First-principles data

At the r2SCAN+rVV10 on r2SCAN geometries level, an interstitial Sb in porous organosilicate glass (SiCOH) (methyl:Si ratio 2:3) (q = -1, EF = Eg/2 above the VBM, average of the lowest-energy sites of all cells) (remark: not checked against measurements; the glass is a bond-switching model) shows a solution energy referenced to bulk Sb of 3.70 eV and a solution energy relative to a free antimony atom of 0.91 eV. At the HSE06 on r2SCAN geometries level, In interstitial in a-SiOCN with 11% H (q = +2, EF = Eg/2 above the VBM, average of the lowest-energy sites of all cells) (remark: not checked against measurements; the glass is a bond-switching model; charge or spin leaves the guest in some cells) shows a solution energy relative to a free indium atom of 1.25 eV. According to rev-vdW-DF2 on r2SCAN+rVV10 geometries, one Kr atom in BPSG with an atomic ratio B:P:Si = 3:2:14 (modeled as Si28B6P4O75) (at the minimum-energy site of one simulation cell, centre 3.02 Å from the closest atom of the guest-free glass, closest contact Kr···O = 3.15 Å) (remark: not checked against measurements; the glass is a bond-switching model) has an insertion energy (from the gas phase, negative when bound) of -0.16 eV. At the r2SCAN on r2SCAN+rVV10 geometries level, one CH4 molecule in SiOCN (amorphous, 11 at% H, model formula Si40O40N18C10H14) (energetically preferred site in one glass model, centered 2.76 Å from the nearest atom of the unperturbed network, closest approach H–H at 2.24 Å) (remark: not checked against measurements; the glass is a bond-switching model) shows an insertion energy (from the gas phase, negative when bound) of -0.13 eV. At the optB86b-vdW on r2SCAN geometries level, the point defect Si_Ta in hexagonal TaN (tantalum nitride) [P-6m2] (remark: not checked against measurements) shows a Si impurity formation energy, referenced to bulk Si and bulk Ta of 3.94 eV. At the r2SCAN+rVV10 on r2SCAN geometries level, an extra La atom in organosilicate glass (SiCOH) with CH2 as a quarter of its bridges (q = +3, EF = Eg/2 above the VBM, average of the lowest-energy sites of all cells) (remark: not checked against measurements; the glass is a bond-switching model) shows a solution energy referenced to bulk La of 1.65 eV and a solution energy relative to a free lanthanum atom of -2.56 eV. At the r²SCAN level, an extra Al atom in densified amorphous SiO2 (q = +2, EF = Eg/2 above the VBM, average of the lowest-energy sites of all cells) (remark: not checked against measurements; the glass is a bond-switching model) shows a solution energy referenced to bulk Al of 2.34 eV and a solution energy relative to a free aluminum atom of -1.25 eV. According to PBEsol on r2SCAN geometries, the point defect Mo_Ti in cubic TiN (titanium nitride) [Fm-3m] (remark: not checked against measurements) has a Mo impurity formation energy, referenced to bulk Mo and bulk Ti of 3.01 eV. At the r²SCAN level, C bound to a monovacancy in cubic Pt [Fm-3m] (C coordinated by 5 Pt, vacancy formation energy included, C from CH4 releasing H2) (remark: not checked against measurements; run without spin, though r2SCAN would give the crystal moments) shows a dissolution energy neglecting zero-point vibrations of 3.39 eV and a heat of solution with zero-point correction of 2.83 eV. According to RPBE on r2SCAN geometries, Zn on Al's site in NiAl [Pm-3m] (remark: not checked against measurements) has a Zn impurity formation energy, referenced to bulk Zn and bulk Al of 0.81 eV. According to r²SCAN, Cl trapped at a vacancy in Ru [P63/mmc] (Cl next to 9 Ru, including the vacancy's formation, Cl taken from HCl with release of H2) (remark: not checked against measurements) has a dissolution energy neglecting zero-point vibrations of 4.61 eV and a heat of solution with zero-point correction of 4.60 eV. According to RPBE on r2SCAN geometries, the point defect Ni_N in tetragonal Ti2N (titanium nitride) [P4_2/mnm] (remark: not checked against measurements) has a dissolution energy of Ni with bulk Ni and N2 as reference states of 5.42 eV.